Simulation summary

Crystal	Symmetry	Method	Remark	Excess enthalpy over a mechanical mixture of I4/mmm CaNi₂Ga₂ and I4/mmm CaNi₂Al₂ [meV/atom]
CaNi2AlGa	F222	HSE06	doubtful: it includes the strain energy of another functional's geometry	0.625